crystal & space group & system & functional & remark & result \\
\hline
ruthenium dioxide (RuO$_2$) & P4$_2$/mnm, No. 136 & rutile-type, pulled along [110] with all other stress components at zero & r²SCAN & run without spin, though a magnetic state lies lower at the highest stress; past the first instability in r2SCAN & transverse strain ε_[001] under an applied tensile strain of 5% -1.8 %; transverse strain ε_[001] under an applied tensile strain of 6.2% -2.3 %; transverse strain ε_[001] under an applied tensile strain of 7.5% -2.8 %; transverse strain ε_[001] under an applied tensile strain of 8.8% -3.8 %; transverse strain ε_[001] under an applied tensile strain of 9.4% -4.8 % \\
bixbyite indium oxide & - & $\mathrm{Si_{In}}$–$\mathrm{Zn_{In}}$, charge +1, spin 1/2, on the In site with 6 O at a mean 2.19 Å and the In site with 6 O at a mean 2.19 Å, about C1 symmetry, nucleus: Zn with 5 O at 2.03 to 2.21 Å, part of the defect, 4.54 Å from the atom with the most spin & DD-PBE0 on HSE06 geometries & a lower, rearranged state exists & ⁶⁷Zn quadrupolar coupling constant C$_Q$ -16.3 MHz; Voronoi atomic spin population ρ 0.000 electrons \\
a-SiO$_2$ (4.1 OH/nm²) & - & band of the C-C stretch of CH bonded to two C and Hf (2 modes per cell) at the reacting site after the step O-H* + (O)2Hf(C5H5)(NMe2)* → (O)3Hf(C5H5)* + HNMe2 (earlier: HfCp(NMe2)3 binds at O-H and loses NMe2 as HNMe2, then the grafted group loses NMe2 as HNMe2 to another O-H), cell area 1.5 nm² & rev-vdW-DF2 & not checked against measurements; one small patch, and a learned potential made the glass; the product may have lower forms & surface-normal component of the infrared intensity per cell 0.1 km/mol \\
beta-gallium oxide & C2/m, No. 12 & $\mathrm{Hf_{Ga}}$–$\mathrm{O_{i}}$, ground-state configuration in each charge state & r²SCAN & not checked against measurements & V$_{rel}$ (q = +1, E$_F$ = VBM) 14.4 Å3; defect relaxation volume in charge state +1 at E$_F$ = E$_{CBM}$ 21.6 Å3; ∂E^f/∂ε$_{biax}$, (001) plane, tensile ε > 0, q = +1, E$_F$ = VBM -205 meV/%; first derivative of the defect formation energy with respect to tensile strain, [100] uniaxial stress, q = +1, Fermi level pinned at the top of the valence band -21 meV/% \\
alpha-alumina & - & $\mathrm{Ca_{Al}}$–$\mathrm{F_{O}}$, charge -1, spin 1/2, about C1 symmetry, nucleus: Ca with 5 O at 2.08 to 2.36 Å and 1 F at 2.09 Å, part of the defect, 3.23 Å from the atom with the most spin & DD-PBE0 on HSE06 geometries & this charge is never the stable one; the isotropic part lacks core polarization & ⁴³Ca Fermi contact coupling -46.3 MHz; anisotropic ⁴³Ca hyperfine constant b (A∥ = a + 2b) -3.86 MHz \\
interstitial O near the interface of amorphous ZrO2 on amorphous Al2O3 & - & 4.3 Å into the amorphous ZrO2 from interface 1, bonded to 1 O + 2 Zr at charge +2, bonded to 3 Zr at charge -2, Fermi level at the VBM of amorphous ZrO2, against O2 molecules & r²SCAN & one site in one model; not checked against measurements & formation energy of the 0 charge state 0.43 eV; formation energy of the -1 charge state 2.02 eV \\
amorphous In-Zn oxide (In:Zn = 2:1) & - & O atom (bonded to 3 In and 1 Zn; 3.97 Å from the defect) at an O vacancy holding one H (charge -1; as H on metal; the missing O was bonded to 3 In; nearest metals In at 1.8 Å, In at 2.1 Å, In at 2.7 Å, In at 3.5 Å and In at 3.6 Å) & LAK on r2SCAN geometries & such values missed their lab check; a learned potential made the glass; it may ionize in a larger cell; metals trap two of the electrons, and in HSE06 such forms are almost never as stable as charge +1 & ¹⁷O quadrupolar coupling constant C_Q 1.34 MHz \\
NH$_2$/NH-terminated β-Si$_3$N$_4$(0001) (6.0 and 6.0 nm⁻², respectively) & - & reaction N-Si(NCO)3* + NH3 → N-Si(NCO)2(NH2)* + HNCO (co-reactant's ligand exchange; following N-H* + Si(NCO)4 → N-Si(NCO)3* + HNCO; the grafted Si is bonded to one NH of the surface), 1.50 nm² supercell & rev-vdW-DF2//r2SCAN+rVV10 & r2SCAN+rVV10 missed its lab check on barriers; a higher saddle may lie on the way & reaction barrier with respect to the adsorbed initial state 0.47 eV; saddle-point energy relative to the reactant asymptote 0.16 eV \\
amorphous In-Ga-Zn-O (In:Ga:Zn = 1:1:4) & - & Zn atom (bonded to 5 O; to 4 O without the defect; 3.72 Å from the defect) at interstitial H (charge +1; as a hydroxyl; nearest metals Zn at 2.4 Å, Ga at 2.4 Å, Zn at 2.6 Å, In at 2.7 Å and Ga at 2.8 Å) & LAK on r2SCAN geometries & such values missed their lab check; a learned potential made the glass; includes a lasting rearrangement of the glass & nuclear quadrupole coupling constant C_Q of ⁶⁷Zn 7.8 MHz \\
the transition state for diffusion of H into the Al-terminated θ-CuAl2(001) surface & - & 1.4 H atoms/nm², between its most stable site on the surface and that up to 2.15 Å deep & rev-vdW-DF2 & - & H height above the topmost atoms of the clean surface -0.36 Å; distance from the hydrogen atom to its nearest aluminum neighbor 1.73 Å; net Bader charge of H -0.95 e \\
amorphous In-Ga-O with In:Ga = 3:1 & - & O atom (neighbours In at 2.06 Å (which has 6 O), In at 2.11 Å (6 O), In at 2.13 Å (6 O); 3.42 Å from the defect) at an O vacancy with one H 2.3 Å away (charge -1; as H on metal; the missing O was bonded to 3 In; the metals nearest to the vacant site are In at 1.3 Å, In at 2.0 Å, In at 2.5 Å, In at 3.7 Å and In at 3.8 Å) & r²SCAN & not checked against measurements; a learned potential made the glass; the structure isn't a minimum in HSE06; it may ionize in a larger cell; metals trap two of the electrons, and in HSE06 such forms are almost never as stable as charge +1; without the cell's charged background, about 0.2 eV higher per unit of positive charge; with the core hole its sign may differ & O 1s binding energy shift in the initial-state approximation, relative to the O mean in the pristine film -0.63 eV; initial-state chemical shift of the O 1s XPS binding energy from the same atom's defect-free value -0.41 eV \\
amorphous In-Zn-O with In:Zn = 1:3 & - & In atom (neighbours O at 2.07, 2.22, 2.27, 2.27 and 2.37 Å; H at 1.73 Å; nearest metal Zn at 2.90 Å; 1.73 Å from the defect) at an O vacancy with one H 3.4 Å away (charge -1; as H on metal; the missing O was bonded to 3 In and 1 Zn; the metals nearest to the vacant site are In at 1.7 Å, Zn at 2.0 Å, Zn at 2.2 Å, Zn at 2.7 Å and Zn at 3.0 Å) & HSE06 on r2SCAN geometries & such values missed their lab check, which had only other elements; a learned potential made the glass; it may ionize in a larger cell; metals trap two of the electrons, and in HSE06 such forms are almost never as stable as charge +1 & ¹¹⁵In nuclear quadrupole coupling constant (C_Q) -441 MHz; asymmetry parameter of the nuclear quadrupole interaction 0.07 \\
gaseous SbMe2(OiPr) & - & name: isopropoxodimethylantimony & G0W0@ωB97X-D3(BJ)//ωB97X-D3(BJ) & not checked against measurements & binding energy of occupied level 8 counted down from the HOMO, degenerate levels counted once 14.3 eV; binding energy of occupied level 9 counted down from the HOMO, degenerate levels counted once 14.7 eV; binding energy of occupied level 10 counted down from the HOMO, degenerate levels counted once 15.2 eV; binding energy of occupied level 11 counted down from the HOMO, degenerate levels counted once 15.6 eV; binding energy of occupied level 12 counted down from the HOMO, degenerate levels counted once 17.3 eV; binding energy of occupied level 13 counted down from the HOMO, degenerate levels counted once 19.1 eV \\
an S vacancy near the interface of amorphous HfO2 on monolayer MoS2 & - & 1.5 Å into the monolayer MoS2 from interface 1, at a site bonded to 3 Mo & r2SCAN+rVV10 & one site in one model; a nearby site is lower; a lower state of another sort isn't counted; a broken-symmetry spin state; the same calculation in HSE06 missed its lab check & CTL (0/-1) referenced to the VBM of single-layer MoS$_2$ 1.30 eV \\
aluminum nitride (AlN) & - & $\mathrm{C_{N}}$–$\mathrm{C_{N}}$, ground-state configuration in each charge state & HSE & not checked against measurements & defect relaxation volume for q = 0 5.4 Å3; slope of the defect formation energy versus biaxial strain in the (001) plane (tensile positive) for charge state 0 -241 meV/%; strain sensitivity of the defect formation energy under [100] uniaxial tensile stress, signed minimum over orientations (q = 0) -102 meV/%; strain derivative of the defect formation energy for uniaxial stress along [100] (tensile strain positive), charge state 0, maximum over defect orientations -77 meV/% \\
N-doped amorphous Ga-Zn-O (one N_O, Ga:Zn = 2:1) & - & original local environment of the O site: 2 Ga at 1.94 and 2.13 Å, 2 Zn at 1.97 and 1.98 Å & HSE & a learned potential made the glass; not checked against measurements, and a related check on crystals missed; the RPA puts such levels lower in energy; one site in one model; includes a lasting rearrangement of the glass & (+/−) CTL below the CBM 1.68 eV \\
copper (Cu) & Fm$\bar{3}$m, No. 225 & ordered alloy with ruthenium at a site fraction x = 1/16 on the copper sublattice, Cu$_{15}$Ru (neutral, Im-3m), loaded in tension along [110] with the transverse and shear stresses relaxed & GGA-PBEsol & not checked against measurements; earlier instabilities weren't tested & ideal tensile strength σ$_{ideal}$ at the first Cauchy stress maximum 5.57 GPa; engineering strain at the peak of the tensile stress–strain curve 7.1 % \\
ditantalum nitride (Ta$_2$N) & P$\bar{3}$m1, No. 164 & free-standing [2$\bar{1}$$\bar{1}$0] nanowire (d = 0.47 nm), Ta$_2$N$_2$ per period, 4 atoms in total & PBEsol on rescaled r2SCAN geometries & not checked against measurements & excess energy over the bulk crystal (0 K, surplus atoms referred to N2) 1.485 eV/atom; excess energy per nominal surface area (0 K, surplus atoms referred to N2) 2.11 J/m² \\
rutile germanium dioxide & P4$_2$/mnm, No. 136 & $\mathrm{Ir_{Ge}}$ center, charge +1, spin 1, about D2h symmetry, nucleus: Ge with 6 O at 1.85 to 1.92 Å, 2.94 Å from the atom with the most spin, mean of 2 alike & HSE & the isotropic part lacks core polarization & ⁷³Ge principal hyperfine coupling constant of smallest magnitude 3.24 MHz; intermediate-magnitude principal value of the ⁷³Ge hyperfine tensor 3.31 MHz; largest-magnitude principal value of the ⁷³Ge hyperfine tensor 3.44 MHz \\
amorphous In-Ga-Zn-O (In:Ga:Zn = 2:3:1) & - & Ga atom (bonded to 4 O; 2.62 Å from the defect) at interstitial H (charge -1; as H on metal; nearest metals In at 2.0 Å, In at 2.0 Å, Ga at 2.6 Å, Zn at 3.2 Å and In at 3.3 Å) & LAK on r2SCAN geometries & such values missed their lab check; a learned potential made the glass; usually not the lowest form at this charge & C_Q(⁷¹Ga) -16.7 MHz \\
β-phase PbF$_2$(111) & - & ligand transfer F* + SiCl2(CH3)2 → Cl* + SiFCl(CH3)2, which hands Cl to a top Pb atom (originally bonded to 7 F), 1.35 nm² surface cell & ωB97M-V//r2SCAN+rVV10 & not checked against measurements & energy of the lowest-energy bound state located relative to the separated reactants -1.58 eV \\
HfF$_4$···SiCl$_3$ pre-reaction complex for gas-phase abstraction leading to HfF$_3$ + SiCl$_3$F & - & total electron spin 1/2 & ωB97X-D3(BJ) & - & S − ΣS(free reactants) at 298 K, 1 bar -140.5 J/(mol K); Hf–Cl bond length (additional bond between the reactants) 2.87 Å; Hf-Cl Mayer bond order (extra bond between the reactants) 0.22; sum of Hirshfeld charges on the atoms of the first reactant -0.19 e; fragment spin population of reactant 1 0.03 \\
CH$_2$CHCHC(a) → CHCHCHC(a) + H(a) on the Rh(100) facet & - & - & r2SCAN+rVV10//rev-vdW-DF2 & not checked against measurements & energy of reaction with all species adsorbed separately -0.21 eV \\
anatase TiO2 & I41/amd & vanadium (V, which isn't a vacancy) on Ti's site, charge -1, spin 1, about C2v symmetry, nucleus: O with 2 Ti at 1.88 to 1.95 Å and 1 V at 1.97 Å, 1.97 Å from the atom with the most spin, mean of 2 alike & r2SCAN on HSE06 geometries & the sign means little, as η is near 1 & ¹⁷O quadrupole coupling constant -1.27 MHz \\
amorphous In-Ga-Zn-O (In:Ga:Zn = 2:1:3) & - & Zn atom (bonded to 4 O and 1 H; to 4 O without the defect; 1.69 Å from the defect) at interstitial H (charge -1; as H on metal; nearest metals Zn at 1.7 Å, Zn at 1.7 Å, Zn at 2.6 Å, Zn at 2.7 Å and Zn at 3.0 Å) & r²SCAN & such values missed their lab check; a learned potential made the glass; usually not the lowest form at this charge; includes a lasting rearrangement of the glass & nuclear quadrupole coupling constant C_Q of ⁶⁷Zn -17.0 MHz; asymmetry parameter of the nuclear quadrupole interaction 0.73 \\
short-circuited capacitor of tetragonal P4mm PbZr$_{0.5}$Ti$_{0.5}$O$_3$(001) with O-terminated IrO$_2$(101) electrodes & - & 11 cation planes thick, ending in PbO, ordered alloy, rutile IrO2 strained to fit the film, single domain, planes counted from the interface that the polarization points away from & r2SCAN+rVV10 & not checked against measurements; the electrode is strained by up to 5.9%; an interface reacted & out-of-plane polar cation–anion displacement δ$_z$ in cation plane 7 0.45 Å; out-of-plane polar cation–anion displacement δ$_z$ in cation plane 8 0.34 Å; out-of-plane polar cation–anion displacement δ$_z$ in cation plane 9 0.45 Å; out-of-plane polar cation–anion displacement δ$_z$ in cation plane 10 0.34 Å; out-of-plane polar cation–anion displacement δ$_z$ in cation plane 11 0.51 Å \\
amorphous In-Zn-O with In:Zn = 5:1 & - & In atom (bonded to 6 O and 1 H; to 6 O without the defect; 1.91 Å from the defect) at an O vacancy with one H 2.3 Å away (charge -1; as H on metal; the missing O was bonded to 1 In and 2 Zn; the metals nearest to the vacant site are Zn at 1.5 Å, Zn at 1.6 Å, In at 1.8 Å, In at 3.0 Å and In at 3.7 Å) & r²SCAN & such values missed their lab check, which had only other elements; a learned potential made the glass; it may ionize in a larger cell; metals trap two of the electrons, and in HSE06 such forms are almost never as stable as charge +1; the sign means little, as η is near 1 & ¹¹⁵In nuclear quadrupole coupling constant (C_Q) 218 MHz; asymmetry parameter of the nuclear quadrupole interaction 0.90 \\
bare Pt(111) & - & ordered monolayer of the phosphonic acid C7H9O3P (R-PO(OH)2 → RPO3H* + ½ H2, R = benzyl), 5 molecules per nm², 2 per cell & r2SCAN+rVV10 on rev-vdW-DF2 geometries & this kind of calculation missed its lab check; such changes were mostly too negative & ΔWF upon coating -1.87 eV \\
monoclinic hafnium oxide & P2$_1$/c, No. 14 & $\mathrm{Sr_{Hf}}$–$\mathrm{W_{Hf}}$, charge +1, spin 1/2, about C1 symmetry, nucleus: Sr with 7 O at 2.33 to 2.47 Å, part of the defect, 2.37 Å from the atom with the most spin & DD-PBE0 on HSE06 geometries & this charge is never the stable one & nuclear quadrupole coupling constant of ⁸⁷Sr -68.5 MHz; Voronoi atomic spin population ρ 0.017 electrons \\
zinc-blende GaAs & F-43m & O on As's site next to Se on As's site, charge +1, spin 1/2, about Cs symmetry, nucleus: As with 4 Ga at 2.45 to 2.47 Å, 10.24 Å from the atom with the most spin & HSE & this charge is never the stable one; the isotropic part lacks core polarization; in a test radical the isotropic part was over 25% off the all-electron value & ⁷⁵As A-tensor principal value closest to zero 5.60 MHz; ⁷⁵As principal hyperfine coupling constant of intermediate magnitude 5.67 MHz; largest-magnitude principal value of the ⁷⁵As hyperfine tensor 10.4 MHz \\
Al(CH$_3$)$_3$* → Al(CH$_3$)$_2$* + CH$_3$* on N(CH$_3$)$_2$-precovered (4.3 nm⁻²) Al/Sc-terminated Al$_3$Sc(111) & - & surface cell area 1.16 nm² & harmonic transition-state theory on rev-vdW-DF2 & this method missed its lab check on clean surfaces' barriers; the surface itself rearranges; the saddle has no imaginary mode on a rigid slab; the layer rearranges into a higher form than its reference, and a lower one may exist; the barrier may be too low, as DFT didn't follow the whole path & log10 of the forward rate coefficient in s⁻¹ at 200 °C -1.2; log10 of the forward rate coefficient in s⁻¹ at 300 °C 1.1; log10 of the forward rate coefficient in s⁻¹ at 400 °C 2.7 \\
a free-standing (111) film of 6 cation layers cut from polar orthorhombic (Pca21) Hf0.5Zr0.5O2 & - & polar axis c, Hf and Zr in alternate planes, with 1 × (OH⁻ added on the positive face and H⁺ added on the negative face), doped with 1 Ge for Hf per 45 Å² cell, dopants in the outermost cation layer at the polarization's negative face & r2SCAN on r2SCAN+rVV10 geometries & not checked against measurements; includes a lasting rearrangement of the host; sensitive to the arrangement of H & doping-induced change in the vacuum level difference (positive polar surface minus negative polar surface) -0.05 eV \\